[DFT (r2SCAN)] In7Sn2 (space group P-31m), neutral In interstitial, 27-atom cell, In-rich (remark: doubtful: it includes the strain energy of another functional's geometry): defect formation energy = 1.31 eV
[DFT (r2SCAN)] Cs2NH5 (space group Cm), point defect V_H^{0} (site 1 of 4), 32-atom supercell, elemental reference states: defect formation energy = 0.90 eV
[DFT (r2SCAN)] ZrTi2VN4 (space group F222), point defect H_i^{0}, 32-atom supercell, elemental reference states (remark: doubtful: it includes the strain energy of another functional's geometry): defect formation energy = 2.44 eV
[DFT (PBEsol)] Pt2Au13 (space group P-1), neutral Au vacancy (site 4 of 7), 30-atom cell, Au-rich: defect formation energy = 0.76 eV
[DFT (PBEsol)] 3R-LiTiS2 (space group R-3m), neutral Li-on-Ti antisite, 52-atom cell, from the pure elements: defect formation energy = 1.02 eV
[BEEF-vdW] Zr4Co7Ge3Si3 (space group R3m), point defect V_Co^{0} (12-fold site), 34-atom supercell, elemental reference states (remark: doubtful: it includes the strain energy of another functional's geometry): defect formation energy = 1.90 eV
[PET-OMAD-S+D3(BJ) (machine-learned potential)] InGa5Se5S (space group Cm), point defect V_Se^{0} (site 1 of 5), 36-atom supercell, elemental reference states: defect formation energy = 2.76 eV
[DFT (r2SCAN)] In4Ga3Sb7 (space group Imm2), point defect V_Sb^{0} (site 7 of 7), 28-atom supercell, elemental reference states: defect formation energy = 2.56 eV